First-principles data

formula & symmetry & system & functional & remark & result \\
\hline
amorphous In$_{2}$O$_{3}$ & - & In atom (bonded to 6 O; 2.62 Å from the defect) at interstitial H (charge -1; as a hydroxyl; nearest metals In at 2.5 Å, In at 2.6 Å, In at 2.8 Å, In at 2.9 Å and In at 3.0 Å) & r²SCAN & such values missed their lab check, which had only other elements; a learned potential made the glass; it may ionize in a larger cell; metals trap two of the electrons, and in HSE06 such forms are almost never as stable as charge +1; includes a lasting rearrangement of the glass & C_Q (e²qQ/h) of ¹¹⁵In 146 MHz; electric field gradient asymmetry parameter 0.35 \\
reaction HI* → H* + I* on Rh(111) precovered with 1.9 (MeCp) per nm² & - & slab cell with a surface area of 1.57 nm² & RPBE//rev-vdW-DF2 & a bond is so stretched that an adsorbate may be little more than its pieces; includes a transfer of charge that depends on the cell, and is probably overstated; the saddle is mainly another motion than the bond's breaking & activation barrier relative to the adsorbed reactant 0.15 eV \\
clean (111)-oriented copper surface & - & one impact of a neutral 5 eV O atom, normal incidence, impact line 0.71 Å from one top Cu atom and 1.90 Å from another top Cu atom, slab at 0 K, at peak force on the projectile & RPBE on r²SCAN geometries & not checked against measurements; one trajectory, not a mean & potential energy relative to the slab at rest and the projectile at infinity 1.69 eV \\
amorphous indium gallium zinc oxide with an atomic ratio of In:Ga:Zn = 1:3:6 & - & O atom (neighbours Ga at 1.90 Å (which has 4 O), Zn at 2.02 Å (4 O), In at 2.10 Å (5 O), Zn at 2.41 Å (5 O); 2.47 Å from the defect) at an O vacancy (charge 0; the missing O was bonded to 1 In, 1 Ga and 2 Zn; nearest metals Zn at 1.6 Å, Zn at 1.7 Å, In at 2.2 Å, Ga at 2.4 Å and Zn at 2.8 Å) & HSE06 on r²SCAN geometries & such values missed their lab check; a learned potential made the glass & C_Q (e²qQ/h) of ¹⁷O 4.89 MHz; electric field gradient asymmetry parameter 0.38 \\
hexagonal La2O3 & P-3m1 & Al on La's site next to Hf on La's site, charge -1, C1 symmetry & r²SCAN & - & ⟨d(Al–O)⟩ over 4 O neighbors of the defect Al 1.792 angstrom; net μ$_{spin}$ 0 Bohr magnetons \\
amorphous indium gallium zinc oxide with an atomic ratio of In:Ga:Zn = 1:2:1 & - & O atom (bonded to 2 In, 1 Ga and 1 Zn at 1.95 to 2.31 Å), quenched sample no. 5, free of defects & HSE06 on r²SCAN geometries & such values missed their lab check; a learned potential made the glass & C_Q (e²qQ/h) of ¹⁷O 2.19 MHz \\
reaction of HCl with GaF$_{2}$(H$_{2}$O)–OGa(OH)$_{2}$(H$_{2}$O) (model compound for Ga$_{2}$O$_{3}$) that cleaves the Ga–O linkage in aqueous solution & - & explicit solvation by 3 extra waters, 1 molar etchant in preassociated form, bond from metal to entering group formed first & PBE0-D3(BJ)/SMD//B3LYP-D4 & this method missed its lab check; the metal has fewer neighbors than in many solids, so may react far more easily than its film; the metal may hold too few waters; ωB97M-V's barriers on metals are below measured ones; forms with a further bridge, which can be much lower, were left out & overall free-energy barrier ΔG‡ (25 °C, largest climb from the reactants or any earlier minimum) 29.5 kJ/mol; common logarithm of the transition-state theory (TST) rate per bond per second with 1 molar pre-associated etchant at 25 °C 7.6 \\
4H-SiC(0001), with one OH on each top Si atom & - & ordered monolayer of the aminosilane C16H21NSi (O-H* + R-SiMe2(NMe2) → O-SiMe2R* + HNMe2, R = biphenyl-4-yl), 2.44 molecules per nm², 1 per cell & BEEF-vdW on rev-vdW-DF2 geometries & not checked against measurements; on the hexagonally stacked one of this polytype's two terraces & energy of reaction per attached molecule starting from the unfunctionalised substrate and the gas (negative if downhill) 0.03 eV \\